{"compound": "Ga substituting for Si near the a-SiO2/a-InGaZnO4 interface", "system": "distance to interface 1 = 5.7 Å, in a-SiO2, O coordination number 4", "method": "HSE06", "remark": "one site in one model; this method missed its lab check", "isotropic O-17 hyperfine coupling of the atom with the most spin (charge state 0) [MHz]": -45.7}